Calculated properties

[DFT-HSE06] CsRbBr2F2 in No. 107 (remark: doubtful): hole effective mass (harmonic mean over directions) = 2.588 m0
[DFT-r2SCAN] La2NSeF in C2/m (remark: doubtful): hole effective mass (harmonic mean over directions) = 1.657 m0